interstitial O defect in the near-interface region of an amorphous Al2O3/bixbyite In2O3(001) stack, 0.0 Å into the amorphous Al2O3 from interface 2, bonded to 2 Al + 1 O at charge +2, bonded to 4 In at charge -2 by TASK (remark: one site in one model; the defect moves or rebonds away from this site; the same calculation in HSE06 missed its lab check) -> charge-transition level (0/-2) above the valence band edge of bixbyite In2O3 1.73 eV